Within hybrid DFT (HSE06), a tetragonal LaRhNP(100) slab in P4/nmm, #129 (7.8 Å thin film) (remark: doubtful: it includes the strain energy of another functional's geometry) is found to have a specific surface energy of 1.45 J m⁻².
Within BEEF-vdW, Sr2Rh4ZnGa3 in C222 is found to have an electronic DOS in a window of about ±0.4 eV centered on the Fermi energy of 0.381 states/eV per atom.